Computed values

antifluorite Li2Te in Fm-3m, -0.5% (001) biaxial strain by r²SCAN → energy relative to the unstrained cell 0.198 meV/atom, mean in-plane stress, positive in tension -0.277 GPa
Zn3Mg3S2Se4 in Cm, uniaxial ε_[010] = +2%, ε_⊥ = 0 by GGA-PBEsol → energy relative to the unstrained cell 2.517 meV/atom, uniaxial stress, positive in tension 1.726 GPa
TiAgF6 in P-1, +0.5% biaxial strain in the (001) plane by MACE-MPA-0 (machine-learned potential) → energy relative to the unstrained cell 0.045 meV/atom, mean in-plane stress, positive in tension 0.088 GPa
wurtzite BeTe, +1.5% (11-20) biaxial strain by vdW-DF3-opt1 → energy relative to the unstrained cell 3.901 meV/atom, mean in-plane stress, positive in tension 1.990 GPa
SC16 GaAs, +1.5% (111) biaxial strain by bond-order (force field) → energy relative to the unstrained cell -4.203 meV/atom, mean in-plane stress, positive in tension 0.861 GPa
ilmenite CdSnO3 in R-3, +1.5% uniaxial strain along [11-20] by r2SCAN+D3(BJ) → energy relative to the unstrained cell 1.642 meV/atom, uniaxial stress, positive in tension 2.760 GPa
MgCN2 in R-3m, +1% (0001) biaxial strain by GGA-PBEsol → energy relative to the unstrained cell 1.000 meV/atom, mean in-plane stress, positive in tension 1.678 GPa
TiCdCu2S4 in I-42m, uniaxial ε_[100] = -1.5%, ε_⊥ = 0 by PET-OMat-S (machine-learned potential) → energy relative to the unstrained cell 1.286 meV/atom, uniaxial stress, positive in tension -1.366 GPa
rock-salt MgSe in Fm-3m, uniaxial ε_[001] = +2.4%, ε_⊥ = 0 by PBEsol+D3 → energy relative to the unstrained cell 4.730 meV/atom, uniaxial stress, positive in tension 3.020 GPa
anatase TiO2 in I4_1/amd, sheared by +3% between the [001] and [100] axes by GFN1-xTB (tight binding) → energy relative to the unstrained cell 1.159 meV/atom, shear stress 1.298 GPa
Cs4TlI4Cl in I4, -1.6% uniaxial strain along [100] by r²SCAN → energy relative to the unstrained cell 0.671 meV/atom, uniaxial stress, positive in tension -0.249 GPa
Al2Sr3As4 in C2/c, -0.75% (100) biaxial strain by PET-OMat-S (machine-learned potential) → energy relative to the unstrained cell 0.912 meV/atom, mean in-plane stress, positive in tension -0.706 GPa
BiSrAsO6 in P312, -2.4% (0001) biaxial strain by GGA-PBEsol → energy relative to the unstrained cell 14.24 meV/atom, mean in-plane stress, positive in tension -6.816 GPa
Zn3Mg2STe4 in R3m, +1% (11-20) biaxial strain by r²SCAN → energy relative to the unstrained cell 1.605 meV/atom, mean in-plane stress, positive in tension 0.900 GPa
W2SrO6 in C2/m, -1% (001) biaxial strain by r²SCAN → energy relative to the unstrained cell 2.712 meV/atom, mean in-plane stress, positive in tension -3.068 GPa
Zn2AgCuRb2Se4 in C2/m, -0.8% uniaxial deformation along [100] by GGA-PBEsol → energy relative to the unstrained cell 0.146 meV/atom, uniaxial stress, positive in tension -0.224 GPa
rhombohedral KNbO3 in R3m, +1.5% uniaxial strain along [1-100] by PET-OMat-S (machine-learned potential) → energy relative to the unstrained cell 0.239 meV/atom, uniaxial stress, positive in tension 0.643 GPa
wurtzite ZnTe in P6_3mc, -1.2% (10-10) biaxial strain by rev-vdW-DF2 → energy relative to the unstrained cell 2.197 meV/atom, mean in-plane stress, positive in tension -1.048 GPa
BeO in P4_2/mnm, uniaxial ε_[100] = +4.5%, ε_⊥ = 0 by DFT-LDA → energy relative to the unstrained cell 14.41 meV/atom, uniaxial stress, positive in tension 14.98 GPa
Al2Ga2BP5 in R3m, biaxially strained by +1.5% in the (10-10) plane, cell otherwise fixed by PET-OMat-S+D3(BJ) (machine-learned potential) → energy relative to the unstrained cell 5.944 meV/atom, mean in-plane stress, positive in tension 3.347 GPa
AlBP2 in R3m, +1% uniaxial deformation along [0001] by r²SCAN → energy relative to the unstrained cell 1.305 meV/atom, uniaxial stress, positive in tension 2.690 GPa
GaZnRhIr in F-43m, biaxially strained by +3% in the (110) plane, cell otherwise fixed by MACE-MPA-0 (machine-learned potential) → energy relative to the unstrained cell 30.88 meV/atom, mean in-plane stress, positive in tension 10.81 GPa
HfSr2O4 in Pbam, -3% (001) biaxial strain by PET-OMat-S (machine-learned potential) → energy relative to the unstrained cell 20.73 meV/atom, mean in-plane stress, positive in tension -7.558 GPa
SnAlTe3 in P-31m, -2% (0001) biaxial strain by r2SCAN+rVV10 → energy relative to the unstrained cell 9.415 meV/atom, mean in-plane stress, positive in tension -2.430 GPa